First-principles data

Formula; Symmetry; System; Functional; Remark; Formation energy [eV]
beta-Hg; I4/mmm; neutral H interstitial, 32-atom cell, from the pure elements; HSE06; doubtful: it includes the strain energy of another functional's geometry; 1.05
orthorhombic ordered Ba0.5Sr0.5Ge; Pmc21; neutral vacancy on the strontium sublattice, 32-atom cell, from the pure elements; rev-vdW-DF2; doubtful: it includes the strain energy of another functional's geometry; 1.96
tetragonal Y2Pt3AgGe4; P-4m2; neutral vacancy on the platinum sublattice (4-fold site), 30-atom cell, from the pure elements; r2SCAN; -; 1.95
InSbSeTe2; -; neutral vacancy on the tellurium sublattice (next to 3 In) in a sheet, 35-atom cell, from the pure elements; PBEsol; doubtful: the k-mesh, or the interpolation on it, may be too coarse; 0.88